Computed values

At the AM05 level, In2PbFeCl6 in R-3 (-0.8% uniaxial strain along [11-20]) shows a DOS within ~0.2 eV of E_F of 0.756 states/eV per atom, a spin polarization around the Fermi energy of -100 % and a maximum site-projected spin moment of 3.461 Bohr magnetons.

At the hybrid DFT (HSE06) level, MnFeCo4Ga2 in P4/mmm shows a magnetic moment of 1.45 μB/atom.

At the DFT (PBEsol) level, NaCl-type strontia (+3% biaxial strain in the (110) plane) shows a directional harmonic mean hole mass ⟨1/m_h*⟩⁻¹ of 0.884 mₑ, an E_strain of 17.17 meV per atom and an average of the two in-plane principal stresses (tension taken as positive) of 5.277 GPa.

At the mTASK level, monoclinic C24H16S2 in No. 14 (at 2 GPa) shows a calculated bandgap of 2.22 eV.

At the DFT (PBEsol) level, hexagonal BiPd2Te in No. 187 shows a volume of 21.6 Å³ per atom.

At the vdW-DF level, cubic LaMn2 in No. 227 (remark: not the ground state) shows a DOS within ~0.2 eV of E_F of 1.581 states/eV per atom, a spin polarization around the Fermi energy of -67.06 %, a VRH shear modulus G of 16.77 GPa, a Young's modulus E in the Hill approximation of 43.47 GPa, an elastic constant C11 of 59.37 GPa and an elastic constant C12 of 23.66 GPa.

At the DFT (r2SCAN) level, cubic Cu7W in No. 225 (remark: doubtful: a missing or small moment may come from starting with too little spin, or none) shows a DOS within ~0.2 eV of E_F of 0.960 states/eV per atom.

At the r²SCAN+rVV10 level, orthorhombic Co2NbRu2Ti in No. 44 (+2.25% biaxial strain in the (010) plane, other dimensions held) shows a DOS within ~0.2 eV of E_F of 1.232 states/eV per atom.